| Formula | Symmetry | Functional | Formation enthalpy [eV/atom] |
|---|---|---|---|
| tetragonal SnTiO3 | P4mm | DFT-PBEsol | -2.4 |